Simulation summary

Calculations on a Sn-on-S substitution (SnS) in cubic Zn$_4$SeS$_3$ in P$\bar{4}$3m (atomically ordered alloy) with r²SCAN with HSE06 band edges (remark: such peaks were too low in GaN) yield a peak emission energy E$_{em}$ for electron capture at charge +1 (if radiative) of 1.31 eV.
With r²SCAN with HSE06 band edges, we obtain for an Au-on-Nb substitution (AuNb) in ferroelectric LiNbO$_3$ in R3c (remark: such peaks were too low in GaN) a luminescence band maximum for radiative capture of a hole by the defect with charge -2 of 1.75 eV.
With r²SCAN with HSE06 band edges, we obtain for a Rh-on-Al substitution (RhAl) in YAG (Y$_3$Al$_5$O$_{12}$) (Wyckoff 16a site, 6-fold coordinated by O, mean neighbour distance 1.92 Å) (remark: such peaks were too low in GaN) a peak emission energy E$_{em}$ for electron capture at charge +1 (if radiative) of 3.33 eV.
Calculations on an Au-on-Ge substitution (AuGe) in α-GeSe in Pnma with r²SCAN+rVV10 with HSE06 band edges (remark: such peaks were too low in GaN; this method missed its lab check on levels) yield a luminescence band maximum for radiative capture of a hole by the defect with charge -3 of 0.81 eV.
Calculations on a Na-on-Al substitution (NaAl) in cubic InAl$_3$As$_4$ in P$\bar{4}$3m (atomically ordered alloy) with r²SCAN with HSE06 band edges + a polaron self-interaction correction (remark: not converged with the cell's size; a charge may not be stable; such peaks were too low in GaN) yield a peak emission energy E$_{em}$ for electron capture at charge -1 (if radiative) of 0.88 eV.
With r²SCAN with HSE06 band edges, we obtain for interstitial Co in Aurivillius-phase SrBi2Ta2O9 in Cmc21 (remark: a lower state may be missing; such peaks were too low in GaN) a luminescence band maximum for radiative capture of a hole by the defect with charge +2 of 1.19 eV.
With r²SCAN with HSE06 band edges + a polaron self-interaction correction, we obtain for a Ca-on-Hf substitution (CaHf) in HfZrO$_4$ in Cmmm (remark: such peaks were too low in GaN) a peak emission energy E$_{em}$ for electron capture at charge -1 (if radiative) of 3.09 eV.
Calculations on a Fe-on-Li substitution (FeLi) in ferroelectric LiTaO$_3$ in R3c with r²SCAN with HSE06 band edges (remark: such peaks were too low in GaN; this method missed its lab check on levels) yield a luminescence band maximum for radiative capture of a hole by the defect with charge +1 of 2.37 eV.
Calculations on a B-on-O substitution (BO) in cubic MgO in Fm$\bar{3}$m with r²SCAN with HSE06 band edges (remark: an unsure finite-size correction; such peaks were too low in GaN) yield a peak emission energy E$_{em}$ for electron capture at charge +4 (if radiative) of 2.92 eV.
Calculations on a Ni-on-Si substitution (NiSi) in orthorhombic Si$_2$CN$_4$ in Aea2 with r²SCAN with HSE06 band edges (remark: such peaks were too low in GaN; this method missed its lab check on levels) yield a luminescence band maximum for radiative capture of a hole by the defect with charge -2 of 2.35 eV.
With r²SCAN+rVV10 with HSE06 band edges, we obtain for Ti at an interstitial site ($\mathrm{Ti_{i}}$) in stibnite Sb$_2$S$_3$ in Pnma (remark: a lower state may be missing; such peaks were too low in GaN) a luminescence band maximum for radiative capture of a hole by the defect with charge +3 of 0.60 eV.